First-principles data

| compound | symmetry | system | method | remark | result |
|---|---|---|---|---|---|
| La6Cu3Zn10In2Ga9 | P2 | close pair | PBEsol | doubtful | pair interaction energy E_int (negative values indicate attraction) 0.095 eV |
| Y2CoZn | Fm-3m | Ni substituting for Co, 1 in 8 | PBEsol | - | density of states within about 0.4 eV of the Fermi energy 0.721 states/eV per atom |
| Sc4TlIn3Se8 (scandium thallium indium selenide) | R-3m | - | r2SCANh+SOC | - | E_mix (ref. ScInSe2 and ScTlSe2, both R-3m) 0.399 meV per atom |
| famatinite Cu3SbS4 | - | - | LDA | - | density of states within about 0.4 eV of the Fermi energy 0.298 states/eV per atom |
| La-Rh-Pd compound La2Rh2Pd | Immm | (100) slab, 9.1 Å film | HSE06 | doubtful: it includes the strain energy of another functional's geometry | surface energy per unit area 1.10 J m-2 |
| Y4SeS2 | R-3m | Br substituting for S, 1 in 8 | optB86b-vdW | - | density of states within about 0.4 eV of the Fermi energy 0.627 states/eV per atom |
| stannite-type Cu2CdSiTe4 | - | (100) slab, 15.2 Å film | TM | doubtful: it includes the strain energy of another functional's geometry | surface energy per unit area 0.60 J m-2 |
| WTi3O8 (tungsten titanium oxide) | Immm | - | PBEsol | - | total magnetic moment per atom 0.07 Bohr magnetons per atom |
| Ir2Si (iridium silicide) | Pnma | - | OFR2 | - | density of states within about 0.4 eV of the Fermi energy 0.483 states/eV per atom |
| K2PbSeTe | P21/m | - | HSE06 | - | formation enthalpy -0.93 eV per atom |
| Y3TaO7 (yttrium tantalum oxide) | P-1 | substitutional N on the O site (site 1 of 7), 1 in 28 | r2SCAN | - | theoretical energy gap between occupied and unoccupied states 1.544 eV |
| Co-Ga-Al compound Co3GaAl2 | P4/mmm | (110) slab, 4.0 Å film | HSE06 | - | density of states within about 0.2 eV of the Fermi energy 0.236 states/eV per atom; spin polarisation near the Fermi level 19.89 %; largest local magnetic moment (spin contribution) 1.708 μ_B |